First-principles data

## LiHg$_{2}$InSe$_{2}$S$_{2}$ [P$\bar{4}$], +2% biaxial strain in the (001) plane
DFT (PBEsol) results
cell volume per atom: 26 Å³ per atom